Computed values

formula & symmetry & case & functional & remark & result \\
\hline
amorphous SiO$_{2}$ with 4.1 OH/nm² & - & reaction O-H* + MoO2Cl2 → O-MoO2Cl* + HCl at a full inhibitor layer of pivalic acid (bound by tBuCOOH + OH* → C5H9O2* + H2O; 2.8 per nm²), less one molecule per cell,, 1.45 nm² cell, gas at 10 Pa & transition-state theory on optB88-vdW//r²SCAN+rVV10 & not checked against measurements; one patch of a glass that a learned potential made; the slab has a lower form; with estimated vibrations & k$_{B}$ T² d ln k/dT for the reaction from the adsorbed state at 400 °C 0.73 eV; log k (base 10, k in s⁻¹) for the surface reaction from the adsorbed state at 400 °C 7.7; log10 of the backward rate constant (s⁻¹) at 400 °C 10.6; base-10 logarithm of the reactive sticking coefficient, 400 °C -5.0 \\
diamond cubic Si & Fd$\bar{3}$m & substitutional rhodium atom (RhSi), in the growth that favours it most, with chemical potentials relative to the elements of -1.72 eV for Rh and 0 eV for Si & r²SCAN with HSE06 band edges & not checked against measurements & energy of formation for net charge +1 with the electron chemical potential at the VBM 1.69 eV; energy of formation for net charge 0 with the electron chemical potential at the VBM 2.31 eV; formation energy for E$_{F}$ in the middle of the band gap 2.26 eV \\
InGaZnO4 (R3m) with Si on 6.25% of the In sites (7.7×10²⁰ cm⁻³) & - & crystal with Ga and Zn in separate layers, periodic array of neutral dopants, at the undoped r2SCAN lattice, no spin-orbit coupling & LAK on r²SCAN geometries & not checked against measurements & Fermi level position with respect to the conduction band edge (E$_{F}$ − E$_{c}$) 0.966 eV \\
hexagonal GaN & - & antimony-on-nitrogen substitution (SbN), net spin 1 μB at charge +1 and 0 μB at charge 0 & HISS & from an extrapolated curve; such barriers missed their lab check, and real ones can be far lower & height of the crossing point above the initial-state minimum in the configuration coordinate diagram, hole capture at q = 0 0.25 eV \\